Calculated properties

A surface Hf atom (bonded to 6 O, and to O of the adsorbate; 1.0 Å below the adsorbate-free surface's top heavy atom) beside the adsorbed product of the step O-Hf(NMe2)3* + H2O → O-Hf(NMe2)2(OH)* + HNMe2 (earlier: Hf(NMe2)4 binds at O-H and loses NMe2 as HNMe2) on hydroxyl-covered monoclinic HfO₂(001) with a bridging OH density of 7.6 × 10¹⁴ cm⁻² (θ = 0.95 nm⁻²) was studied in HSE06 ΔSCF on r2SCAN+rVV10 geometries (remark: its lab check passed, but had no case like this; its calibration, in a metal, may not carry over; the product may have lower forms; less sure for a transition metal in a compound), where its Hf 4f7/2 core-level binding energy (CLBE, from the surface's pre-adsorption vacuum level, aligned to one measured peak) equals 21.32 eV.